InBP2(11-20) surface in P3m1, no. 156, 5.5 Å film
functional: PBE+D3(BJ)
remark: doubtful: it includes the strain energy of another functional's geometry
surface energy: 0.47 J/m2

Ga2AlP3 in Imm2, (100) surface, 7.7 Å film
functional: DFT-LDA
remark: doubtful: it includes the strain energy of another functional's geometry
surface energy: 1.01 J/m2

TiPtGe2(100) surface in Pmn21, no. 31, 5.5 Å film
functional: DFT (PBE)
remark: doubtful: it includes the strain energy of another functional's geometry
surface energy: 1.31 J/m2

SnPbSeTe(100) surface in P4/nmm, no. 129, 6.6 Å film
functional: DFT-LDA
surface energy: 0.58 J/m2